First-principles data

| Compound | Symmetry | Functional | Remark | Direct-transition absorption onset at α = 1 × 10⁴ cm⁻¹ [eV] | Calculated blueshift of the absorption onset from the bandgap [eV] | Direct-transition absorption onset at α = 10 × 10⁴ cm⁻¹ [eV] | 589 nm absorption coefficient due to k-conserving transitions [per μm] | Ideal solar cell efficiency for a 0.5 μm thick absorber with direct absorption only [%] |
|---|---|---|---|---|---|---|---|---|
| Na3ErV2O8 | P21/c | r2SCAN shifted to the HSE06 gap | 4f levels left out | 5.35 | 0.08 | 5.45 | 0.00 | 0.0 |
| SbPO4 | Cmcm | r2SCAN shifted to the HSE06 gap | - | 5.18 | 0.16 | 5.28 | 0.00 | 0.0 |
| CrKF6 | #148 | r2SCAN+U shifted to the HSE06 gap | - | 2.90 | 0.07 | 4.46 | 0.00 | 3.3 |
| AlNa2RbH6 | #146 | r2SCAN shifted to the HSE06 gap | - | 4.54 | 0.87 | 5.32 | 0.00 | 0.0 |
| CrGaCoO4 | #91 | r2SCAN+U shifted to the HSE06 gap | - | 4.37 | 0.24 | 4.59 | 0.00 | 0.0 |
| V6O5F19 | #1 | r2SCAN+U+rVV10 shifted to the HSE06 gap | - | 3.59 | 0.08 | 5.25 | 0.00 | 0.8 |
| C12H8Br2O2S | #15 | r2SCAN+rVV10 shifted to the HSE06 gap | - | 4.36 | 0.04 | 4.39 | 0.00 | 0.0 |
| HfPbBr6 | #12 | r2SCAN+rVV10 shifted to the HSE06 gap | - | 3.74 | 0.00 | 3.85 | 0.00 | 0.4 |
| AlNaSi3O8 | #7 | r2SCAN shifted to the HSE06 gap | - | 7.80 | 0.86 | 8.70 | 0.00 | 0.0 |
| BiMgF5 | C2/c | r2SCAN shifted to the HSE06 gap + SOC | - | 5.81 | 0.18 | 5.86 | 0.00 | 0.0 |
| CuSCN | P63mc | r2SCAN shifted to the HSE06 gap | - | 3.79 | 0.60 | 4.24 | 0.00 | 0.2 |
| MnCu2I4 | #111 | r2SCAN+U+rVV10 shifted to the HSE06 gap | - | 3.28 | 0.03 | 3.74 | 0.00 | 2.3 |
| AlInS3 | #36 | r2SCAN+rVV10 shifted to the HSE06 gap | - | 3.23 | 0.22 | 3.93 | 0.00 | 2.6 |
| Al2SrGeO6 | #15 | r2SCAN shifted to the HSE06 gap | - | 6.24 | 0.63 | 6.93 | 0.00 | 0.0 |
| BaMnF4 | I41/amd | r2SCAN+U shifted to the HSE06 gap | - | 6.25 | 1.11 | 8.54 | 0.00 | 0.0 |
| C5H9DyN2O8 | C2221 | r2SCAN+rVV10 shifted to the HSE06 gap | 4f levels left out | 6.44 | 0.08 | 6.78 | 0.00 | 0.0 |
| MnGe3Cl8 | P1 | r2SCAN+U+rVV10 shifted to the HSE06 gap | - | 3.86 | 0.00 | 4.01 | 0.00 | 0.1 |
| Na2SrMnV2O8 | P21/c | r2SCAN+U shifted to the HSE06 gap | - | 3.53 | 0.17 | 3.67 | 0.00 | 1.2 |
| rubidium tetrachlorochromate(II) (Rb2CrCl4) | #64 | r2SCAN+U+rVV10 shifted to the HSE06 gap | - | 2.96 | 0.08 | 2.96 | 0.00 | 4.9 |
| Y2HoRb3Se6 | #12 | r2SCAN+rVV10 shifted to the HSE06 gap | 4f levels left out | 3.57 | 0.81 | 3.63 | 0.00 | 0.8 |
| SrMn2F6 | P-31m | r2SCAN+U shifted to the HSE06 gap | - | 5.99 | 1.33 | 8.65 | 0.00 | 0.0 |
| (NH3OH)Cl | P21/c | r2SCAN+rVV10 shifted to the HSE06 gap | - | 7.27 | 0.15 | 7.43 | 0.00 | 0.0 |
| platinum tetrafluoride (PtF4) | #19 | r2SCAN shifted to the HSE06 gap | - | 3.19 | 0.03 | 3.80 | 0.00 | 2.8 |
| Al2Sr3N4 | #52 | r2SCAN shifted to the HSE06 gap | - | 3.57 | 0.56 | 4.10 | 0.00 | 1.1 |
| AcCsO2 | #194 | r2SCAN shifted to the HSE06 gap | - | 4.63 | 0.45 | 5.11 | 0.00 | 0.0 |
| HfNa2Si4O11 | #15 | r2SCAN shifted to the HSE06 gap | - | 7.46 | 1.01 | 7.84 | 0.00 | 0.0 |
| C8H12CoN2O4S | #26 | r2SCAN+rVV10 shifted to the HSE06 gap | - | 6.07 | 1.37 | 7.54 | 0.00 | 0.0 |
| PuFr2Cl6 | #164 | r2SCAN+rVV10 shifted to the HSE06 gap | - | 2.91 | 0.05 | 4.01 | 0.00 | 2.3 |
| AmLa3Li2Sb2O12 | #1 | r2SCAN shifted to the HSE06 gap | - | 3.54 | 0.10 | 7.85 | 0.00 | 0.7 |
| Ti2P2O12Se | #9 | r2SCAN shifted to the HSE06 gap | - | 4.45 | 0.10 | 4.60 | 0.00 | 0.0 |
| KRb5Br6 | #12 | r2SCAN+rVV10 shifted to the HSE06 gap | - | 5.56 | 0.01 | 6.33 | 0.00 | 0.0 |
| Cs2Rb3KBr6 | C2/m | r2SCAN+rVV10 shifted to the HSE06 gap | - | 5.53 | 0.02 | 6.35 | 0.00 | 0.0 |